Simulation summary

- Ca2Rh3As (space group R-3m): DFT (LDA) density of states within about 0.4 eV of the Fermi level 0.569 states/eV per atom
- dinickel germanide (Ni2Ge) (space group P6_3/mmc), As dopant on a Ge site, site fraction 1/12: DFT (PBEsol) density of states within about 0.4 eV of the Fermi level 0.582 states/eV per atom
- HfB (space group Cmcm), (001) surface, 11.2 Å film: DFT (PBEsol) work function 3.36 eV
- HfP2O6Cl2 (space group P-3m1): HSE12s (remark: doubtful: the k-points may have missed a band edge, or a crossing of bands) electron effective mass 1.13 m_e
- LaTl5Te4 (110) surface (space group C2/m), thickness t = 8.9 Å: HSE12 ionization potential 4.84 eV
- La4Si2Sb (space group I-42d), Bi dopant on a Si site, site fraction 1/8: hybrid DFT (HSE06) density of states within about 0.4 eV of the Fermi level 0.639 states/eV per atom
- ordered WTe1.5S0.5 (space group Cm): rVV10 electron effective mass 0.51 m_e
- InGa2AlSb4 (space group C2), Sn substituting for In, 1 in 6: mBEEF computed gap between filled and empty levels 0.000 eV
- Ni5Si3 (space group P63/mcm), Al substituting for Ni (8-fold site), 1 in 20: hybrid DFT (HSE06) density of states within about 0.4 eV of the Fermi level 0.210 states/eV per atom
- Au8Sb (space group I4/mmm), (100) surface, 8.9 Å film: optB88-vdW work function 5.27 eV
- KRhSe2 (space group R-3m): DFT (PBEsol) shear modulus (Hill average) 30.63 GPa, Young's modulus (Hill average) 78.07 GPa, elastic constant C11 127.6 GPa, elastic constant C12 39.59 GPa
- NbMoSi2C4 (space group P3m1), P dopant on a Si site (site 1 of 2), site fraction 1/8: BEEF-vdW density of states within about 0.4 eV of the Fermi level 0.469 states/eV per atom
- WAl5 (space group P6_322), Ba dopant on a W site, site fraction 1/8: hybrid DFT (HSE06) substitution energy 6.19 eV
- Ga2SiS (space group I-42d): PET-OMat-S (machine-learned potential) formation energy -0.27 eV/atom
- zinc-blende indium(III) antimonide (space group F-43m), W dopant on an In site, site fraction 1/16: DFT (LDA) (remark: doubtful: the moment doesn't fit the electron count, so bands are partly filled on this k-mesh) net spin moment of the cell 1.24 μB, largest spin moment on one atom 0.834 μB
- In7GaSe7S (space group Pm), neutral In vacancy (site 5 of 7), 32-atom cell, chemical potentials of the pure elements: rVV10 formation energy 2.47 eV